Simulation summary

* P6/mmm SrPd5(0001) on P63/mmc SrIn2P2(0001): r2SCAN+rVV10 (remark: this method failed a lab check: work of separation) interface separation energy 3.05 J m⁻²
* NbFeSb (F-43m): DFT-r2SCAN strain ε of the best symmetry-retaining coincidence lattice with GaN(0001) 12.3 %, minimum matching area on GaN(0001) within 2% lattice mismatch 61 Å², epitaxial strain on GaN(0001) (best simple symmetry-preserving lattice match) 24.0 %, lattice mismatch strain with the GaN(0001) substrate at the best simple match 16.8 %
* dinickel silicide (001) [Pnma] on silicon carbide (110) [F-43m]: r2SCAN+rVV10 closest atomic contact across the interface 1.89 Å, potential step due to the interface dipole -0.719 eV
* potassium tantalate–Pb0.5Ca0.5SnO3 heterointerface, pseudomorphic on Sr0.5Pb0.5SnO3(001): a dielectric-dependent hybrid with spin–orbit coupling valence band discontinuity ΔEv (positive if higher in KTaO3) -0.565 eV, calculated band gap Eg of KTaO3 3.63 eV, calculated band gap Eg of Pb0.5Ca0.5SnO3 3.25 eV
* MoNi9Ga2 (No. 123): DFT-r2SCAN rigidity modulus 98 GPa, Young's modulus 255 GPa
* HfSeS on HfS2: r2SCAN+rVV10 binding energy per unit area 13.7 meV/Å^2, interfacial distance 3.32 Å, interface dipole barrier -0.00635 eV
* AlTi4N3(0001) [P63/mmc] deposited on lanthanum copper oxyselenide (101) [P4/nmm]: r2SCAN+rVV10 with HSE06 band edges (remark: this method failed a lab check: a barrier's change between two metals on one substrate) n-type barrier height 0.727 eV, p-type barrier height 1.90 eV
* Im-3m Na(110) on I-42d AgAlSe2(101): r2SCAN+rVV10 with HSE06 band edges (remark: this method failed a lab check: a barrier's change between two metals on one substrate) n-type barrier height 0.595 eV, p-type barrier height 1.72 eV
* titanium disulfide (0001) [P-3m1] covered by tellurium(10-10) [P3121]: r2SCAN+rVV10 with HSE06 band edges valence band discontinuity ΔEv (positive if higher in Te) 0.493 eV, conduction band discontinuity ΔEc (positive if higher in Te) 0.290 eV
* copper(110) [Fm-3m] on HZO(001) [P-1] [baddeleyite (001)], lattice match 2: r2SCAN+rVV10 closest atomic contact across the interface 1.92 Å, potential step due to the interface dipole 0.308 eV
* praseodymium oxyselenide (0001) [P-3m1] on germanium(111) [Fd-3m]: r2SCAN+rVV10 interface separation energy 0.675 J m⁻², closest atomic contact across the interface 3.29 Å, potential step due to the interface dipole -0.229 eV
* TaIr3(110) [Pm-3m] deposited on gadolinium scandate (100) [Pnma]: r2SCAN+rVV10 with HSE06 band edges (remark: this method failed a lab check: a barrier's change between two metals on one substrate; 4f levels left out) n-type barrier height 2.64 eV, p-type barrier height 3.64 eV
* Cu3Au(100) [Pm-3m] on magnesium indium sulfide (100) [Fd-3m]: r2SCAN+rVV10 (remark: this method failed a lab check: work of separation) interface separation energy 1.63 J m⁻²
* zinc telluride (110) [F-43m] covered by SrBi2O4(100) [C2/m]: r2SCAN+rVV10 with HSE06 band edges valence band discontinuity ΔEv (positive if higher in SrBi2O4) -2.07 eV, conduction band discontinuity ΔEc (positive if higher in SrBi2O4) -0.569 eV
* Fm-3m NdSe(100) on P-62m SrAs(10-10): r2SCAN+rVV10 closest atomic contact across the interface 2.97 Å, potential step due to the interface dipole 0.183 eV
* scandium fluoride (110) [Pm-3m] on gallium arsenide (110) [F-43m]: r2SCAN+rVV10 interface separation energy 0.897 J m⁻², closest atomic contact across the interface 1.98 Å, potential step due to the interface dipole 1.29 eV